{"formula": "abstraction reaction SnCl2 + CH3 → SnCl + CH3Cl in the gas phase", "xc": "transition-state theory with Eckart tunneling on PW6B95-D3(BJ)//ωB97X-D3(BJ)", "log10(k_∞/cm³ molecule⁻¹ s⁻¹) at 100 °C": -20.4, "log10(k_∞/cm³ molecule⁻¹ s⁻¹) at 200 °C": -18.8, "log10(k_∞/cm³ molecule⁻¹ s⁻¹) at 300 °C": -17.7, "log10(k_∞/cm³ molecule⁻¹ s⁻¹) at 400 °C": -16.9}
{"formula": "gas-phase proton-transfer reaction WOCl2I2 + HI → WOClI3 + HCl", "xc": "transition-state theory with Eckart tunneling on PW6B95-D3(BJ)//ωB97X-D3(BJ)", "remark": "the same calculation in ωB97M-V missed its lab check on rates", "log10(k_∞/cm³ molecule⁻¹ s⁻¹) at 100 °C": -19.4, "log10(k_∞/cm³ molecule⁻¹ s⁻¹) at 200 °C": -18.2, "log10(k_∞/cm³ molecule⁻¹ s⁻¹) at 300 °C": -17.3, "log10(k_∞/cm³ molecule⁻¹ s⁻¹) at 400 °C": -16.7}
{"formula": "gas-phase reaction Pt(CH2CHCH2)2 + SiH3N(CH3)2 → Pt(CH2CHCH2)(N(CH3)2) + SiH3CH2CHCH2", "xc": "transition-state theory with Eckart tunneling on ωB97M-V//ωB97X-D3(BJ)", "remark": "not checked against measurements", "log10(k_∞/cm³ molecule⁻¹ s⁻¹) at 100 °C": -29.9, "log10(k_∞/cm³ molecule⁻¹ s⁻¹) at 200 °C": -27.1, "log10(k_∞/cm³ molecule⁻¹ s⁻¹) at 300 °C": -25.2, "log10(k_∞/cm³ molecule⁻¹ s⁻¹) at 400 °C": -23.9}
{"formula": "gas-phase abstraction Sc(Me-amd)3 + H → Sc(CH3NC(CH3)NCH2)(Me-amd)2 + H2", "case": "Me-amd: N,N'-dimethylacetamidinate", "xc": "transition-state theory with Eckart tunneling on PW6B95-D3(BJ)//ωB97X-D3(BJ)", "remark": "not checked against measurements", "log10(k_∞/cm³ molecule⁻¹ s⁻¹) at 100 °C": -10.3, "log10(k_∞/cm³ molecule⁻¹ s⁻¹) at 200 °C": -10.3, "log10(k_∞/cm³ molecule⁻¹ s⁻¹) at 300 °C": -10.3, "log10(k_∞/cm³ molecule⁻¹ s⁻¹) at 400 °C": -10.2}